Calculated properties

When P4/mbm Mo3B2(201) on F-43m TiNiSn(110) is calculated with r²SCAN+rVV10 with HSE06 band edges (remark: this method failed a lab check: a barrier's change between two metals on one substrate), the E_c − E_F at the interface is -0.01 eV and the E_F − E_v at the interface is 0.61 eV.
We ran r²SCAN with HSE06 band edges on NiAs2 in contact with InGaP2(110) (remark: this method failed its lab check) and found that its E_c − E_F at the interface is 0.78 eV and its E_F − E_v at the interface is 0.95 eV.